{"formula": "(0001)-oriented wurtzite Al0.67Sc0.33N between shorted (111)-oriented palladium electrodes", "case": "8 cation monolayers, chemically ordered with zigzag rows of the minor cation, single-domain state, abrupt contacts to fcc Pd strained onto the film", "xc": "self-consistent HSE06 on r²SCAN+rVV10 geometries", "remark": "the same calculation in HSE06 missed its lab check; a hybrid is unreliable in the metal", "electron barrier (interface that the polarization points away from) [eV]": 2.56, "electron barrier (interface that the polarization points toward) [eV]": 2.27, "hole barrier (interface that the polarization points away from) [eV]": 1.58, "hole barrier (interface that the polarization points toward) [eV]": 1.87}
{"formula": "defect complex of an oxygen vacancy and an added hydrogen atom near the a-SiO2/a-InGaZnO4 heterointerface (model 2)", "case": "3.2 Å into the a-InGaZnO4 from interface 1", "xc": "HISS", "remark": "one site in one model; a nearby site is lower; a lower state of another sort isn't counted; a lower structure may be missing; the passivant doesn't stay bonded at the defect; includes a wider rearrangement of the stack; not checked against measurements", "binding energy (positive if bound) relative to a free H atom (charge +2 before and after) [eV]": 2.92}
{"formula": "gas-phase reaction Si(NEt2)4 + H2O → Si(NEt2)3(OH) + HNEt2", "xc": "transition-state theory on ωB97M(2)//PBE0-D3(BJ)", "remark": "not checked against measurements; the barrier from the reactants' complex may be much higher", "log10 of the rate per molecule in s⁻¹ under 100 Pa of the co-reactant (200 °C)": -11.4, "log10 of the rate per molecule in s⁻¹ under 100 Pa of the co-reactant (300 °C)": -9.1, "log10 of the rate per molecule in s⁻¹ under 100 Pa of the co-reactant (400 °C)": -7.5}
{"formula": "step in which adsorbed IrCl(CO)3 and adsorbed AlH3 react to give adsorbed Ir(CO)3 and adsorbed AlH3Cl on Al/Ir-terminated IrAl(110)", "xc": "optB88-vdW//rev-vdW-DF2", "remark": "the same calculation in rev-vdW-DF2 missed its lab check; a bond is so stretched that an adsorbate may be little more than its pieces; the path may rise further; the barrier may be far too high, as the path may not begin at the reactant's lowest pose; only an estimate, as no saddle converged", "activation barrier from the separately adsorbed reactants [eV]": 1.01}
{"formula": "(111) face of TiN with a full O adlayer, one-third H-capped, occupying the positions of the missing next N layer", "case": "C atom (bonded to 3 H and C; one of 3 alike) of intact adsorbed GaEt3, surface coverage 1.08 nm⁻²", "xc": "r²SCAN ΔSCF on r²SCAN+rVV10 geometries", "remark": "its lab check passed, but had no case like this; an idealized termination; the hole is probably overscreened in this small cell", "core-level C 1s binding energy (from the Fermi level, calibrated to one measured line) [eV]": 284.96}
{"formula": "h-BN", "case": "O substituting for N (ON), at the measured lattice, charge +1, atom: N with 3 B at 1.41 to 1.47 Å, 2.5 Å from the defect", "xc": "r²SCAN ΔSCF", "remark": "such values missed their lab check", "core-level N 1s binding-energy shift (relative to the perfect crystal) [eV]": 1.39, "initial-state part of the N 1s shift (relative to the perfect crystal) [eV]": 1.35, "final-state (screening) part of the N 1s shift (relative to the perfect crystal) [eV]": 0.04}
{"formula": "α-GeTe", "sg": "R3m", "case": "Se on Te's site, in the growth that favours it most, with chemical potentials relative to the elements of -0.48 eV for Se and -0.08 eV for Te", "xc": "r²SCAN+rVV10 with HSE06 band edges", "remark": "not checked against measurements", "formation energy with Fermi level at valence band top (charge 0) [eV]": 0.18, "formation energy with Fermi level in mid gap [eV]": 0.18}
{"formula": "a free-standing (001) film of 6 cation layers cut from polar orthorhombic (Pca21) Hf0.5Zr0.5O2", "case": "polar axis c, Hf and Zr in alternate planes, with 2 × (O replaced by 2 F) on each face per 26 Å² cell, faces named by its polarization as cut", "xc": "one-shot HSE06 on r²SCAN+rVV10 orbitals and geometries", "remark": "not checked against measurements", "energy of the crystal that it was cut from relative to the bulk monoclinic (P21/c) phase [meV per cation]": 66.7}
{"formula": "β-Ga2O3", "sg": "C2/m, No. 12", "case": "Zr substituting for Ga (ZrGa), BTE-RTA at 300 K, defect density 1e20 cm⁻³, oct. Ga site, defect charge +1, no ph-e scattering", "xc": "HSE06 (partly with r²SCAN force constants) + T-matrix and Boltzmann transport", "remark": "the same calculation in r2SCAN missed its lab check on dopants that give free carriers; the defect's scattering is probably a little low", "phonon frequency (below which 50% of the heat is carried) [THz]": 2.1, "phonon mean free path (below which 50% of the heat is carried) [nm]": 72}
{"formula": "[Cu(HO2)3(H2O)]⁻ dissolved in water", "case": "square planar, doublet, ligand bound by 3 O, protonated at O ×3; ligand, in any protonation state: peroxide", "xc": "ωB97M-V/SMD//B3LYP-D4 with no outer waters", "HOMO energy [eV]": -8.631, "LUMO energy (may be a diffuse state) [eV]": 0.260, "continuum solvation energy [kJ/mol]": -337.9, "dipole moment (about the center of mass) [D]": 11.19}
{"formula": "V_O defect in amorphous In-Ga-Zn oxide, In/Ga/Zn = 2/1/1", "case": "number of atoms: 171, sample index: 3, Fermi level: CBM, reference: ½O2", "xc": "HISS", "remark": "a learned potential made the glass; not checked against measurements", "formation energy at the most stable site (charge +2) [eV]": 2.66, "formation energy at the most stable site (charge 0) [eV]": 2.65}
{"formula": "2H-phase WSe2 (P63/mmc) with 3.12% V-for-W substitution (dopant concentration 5.0×10²⁰ cm⁻³)", "case": "bulk layered structure, periodically repeated neutral impurities, r2SCAN+rVV10 lattice of the pure host, spin-orbit coupling not included", "xc": "LAK on r²SCAN+rVV10 geometries", "remark": "the same calculation in HSE06 missed its lab check", "calculated change in the band gap on doping (between the host-like band edges) [eV]": -0.047}
{"formula": "α-quartz SiO2", "case": "H–B complex (H_{i}–B_{Si}), charge -1, spin 1/2, about C1 symmetry, nucleus: O with 2 Si at 1.60 to 1.63 Å, 2.35 Å from the atom with the most spin", "xc": "r²SCAN on HSE06 geometries", "remark": "this charge is never the stable one; in a test radical the isotropic part was over 25% off the all-electron value", "isotropic ¹⁷O hyperfine coupling a [MHz]": -31.1, "axial ¹⁷O hyperfine coupling b (A∥ = a + 2b) [MHz]": -4.43}
{"formula": "H3PO4-induced splitting of the Si–N bond in a water-solvated silicon nitride cluster (Si(NH2)2F-NHSiH3)", "case": "1 M etchant, 4 more waters treated explicitly, associative channel", "xc": "LC-ωPBE-D3(BJ)/SMD//B3LYP-D4", "remark": "this method missed its lab check; in ωB97M-V/SMD it lies below a neighboring minimum, so is no barrier from that side", "Gibbs energy of the fourth transition state relative to the separated reactants (H transfer, 25 °C) [kJ/mol]": -71.3}
{"formula": "thermal ALD of Ni2Si on Ni-terminated δ-Ni2Si(100) (axes b < a < c) from Ni(iPr-amd)2, then SiH2Cl2", "case": "doses: 10 Pa for 2 s then 100 Pa for 10 s, with 5 s purges, iPr-amd: N,N'-diisopropylacetamidinate", "xc": "a mean-field microkinetic model on optB88-vdW//rev-vdW-DF2 (worse than guessing on published processes)", "remark": "this model missed its lab check; growth from the precursor alone may be false; the model has no sink for the precursor's carbon, so any that stays limits growth; some by-products' volatility is assumed; unlimited, CVD-like growth from an endless supply of gas, off the film's composition, with solid C favoured; the precursor alone deposits more if its residues can form a compound", "net Ni growth per cycle (300 °C) [atoms/nm²]": 130, "net Si growth per cycle (300 °C) [atoms/nm²]": 250}
{"formula": "amorphous InGaZnO4 of low density (4.75 g/cm³)", "case": "Zn atom (bonded to 4 O; 3.61 Å from the defect) at an O vacancy (charge +2; the missing O was bonded to 3 In and 1 Ga; nearest metals In at 2.4 Å, In at 2.6 Å, Ga at 2.7 Å, In at 3.0 Å and Zn at 3.6 Å)", "xc": "DFT (r2SCAN)", "remark": "not checked against measurements; a learned potential made the glass; the structure isn't a minimum in HSE06; includes a lasting rearrangement of the glass; without the cell's charged background, about 0.2 eV higher per unit of positive charge; with the core hole its sign may differ", "initial-state Zn 1s binding-energy shift (relative to its element's mean in the defect-free film) [eV]": 0.39, "initial-state Zn 1s binding-energy shift (relative to the same atom without the defect) [eV]": 0.25}
{"formula": "AlMe2Cl adsorbed on β-Si3N4(0001) with 6.0 NH2 and 6.0 NH per nm²", "case": "molecular adsorbate, areal density 0.67 nm⁻²", "xc": "HSE06-D3//r²SCAN+rVV10", "remark": "not checked against measurements; counts from the monomer, though the vapour can be largely dimers", "adsorption energy (negative if bound) [eV]": -1.90}
{"formula": "Mg3Ir", "sg": "P63/mmc", "case": "r2SCAN structure", "xc": "HSE06 + Boltzmann transport with a constant relaxation time", "remark": "the same calculation in r2SCAN missed its lab check on Hall coefficients for a constant mean free path", "ordinary weak-field Hall coefficient at 295 K (negative if electron-like) (field along a) [×10⁻¹⁰ m³/C]": 1.82, "ordinary weak-field Hall coefficient at 295 K (negative if electron-like) (field along c) [×10⁻¹⁰ m³/C]": 3.55, "ordinary weak-field Hall coefficient at 295 K (negative if electron-like) (averaged over directions) [×10⁻¹⁰ m³/C]": 2.40}
{"formula": "cation-codoped polar orthorhombic Hf0.5Zr0.5O2 containing Lu (3.12% of cation sites) and Ta (3.12% of cation sites)", "case": "zero external stress, one special quasi-random Hf15Zr15LuTaO64 cell, domain-wall-free switching with interchange of the spacer and polar layers", "xc": "r²SCAN+rVV10", "remark": "not checked against measurements; another path to the same state is lower", "switching barrier [meV per formula unit]": 92.4}
{"formula": "4H-SiC(0001) surface functionalized with one OH at each top-layer Si site", "case": "surface O atom (bonded to H and Si, and to B of the adsorbate; donating an H bond to O; level with the adsorbate-free surface's top heavy atom) beside intact adsorbed BF3, surface coverage 1.02 nm⁻²", "xc": "r²SCAN ΔSCF on r²SCAN+rVV10 geometries", "remark": "its lab check passed, but had no case like this; an idealized termination", "core-level O 1s binding energy (from the vacuum level of the adsorbate-free surface, calibrated to one measured line) [eV]": 537.91}
{"formula": "gaseous Mo(NtBu)", "case": "name: (tert-butylimido)molybdenum", "xc": "binary-encounter-Bethe (BEB) theory on Hartree-Fock orbitals with an ωB97M-V threshold", "remark": "not checked against measurements; Hartree-Fock's electronic state may differ from DFT's; a ground state's spin is unsure", "peak total electron-impact ionization cross section [Å²]": 17.2, "electron energy at the peak of the ionization cross section [eV]": 70}
{"formula": "a Ga vacancy with added H near the interface of amorphous Al2O3 on amorphous InGa3Zn2O8", "case": "2.2 Å into the amorphous InGa3Zn2O8 from interface 1", "xc": "TASK", "remark": "one site in one model; the glass itself may hold the carrier; includes a wider rearrangement of the stack; the same calculation in HSE06 missed its lab check", "transition level above valence band of amorphous InGa3Zn2O8 (+2/+1) [eV]": 0.45, "transition level above valence band of amorphous InGa3Zn2O8 (+1/0) [eV]": 0.41}
{"formula": "paired La_Hf and V_O at the 180° DW on (100) in o-Hf0.5Zr0.5O2 (Pca2_1)", "case": "tetragonal pattern maintained, in-register polar layers, cation planes alternating along the c axis, defect charge +1, sites (0, 0, 0) and (0.25, -0.25, -0.25) in nonpolar parent coordinates, O site with CN = 3, DW area per defect 51 Å²", "xc": "r²SCAN+rVV10", "shortest bond of La (at its best place at the wall) [Å]": 2.27, "Bader charge of La (at its best place at the wall) [e]": 2.11, "shortest bond of La (in its preferred domain) [Å]": 2.27, "Bader charge of La (in its preferred domain) [e]": 2.11}
{"formula": "Si substituting for Al at the coincidence interface of Al-terminated θ-CuAl2(001) with two sheets of graphene", "case": "most stable site, one solute atom per 1.08 nm², matched at 3:20 surface cells, rotated by 15°, graphene strained by 3.5% and -0.4%", "xc": "r²SCAN+rVV10", "remark": "an idealized interface, with no sites tried inside the graphene", "shortest Si-Cu distance from the solute [Å]": 2.39, "shortest Si-Al distance from the solute [Å]": 2.48, "Bader charge of the Si solute [e]": -1.14, "Voronoi volume of the Si solute [Å³]": 19.6}